Ta2Ag in P-3m1 by MACE-MPA-0 (machine-learned potential) (remark: without LO-TO splitting) → highest optical phonon frequency at Γ 132 1/cm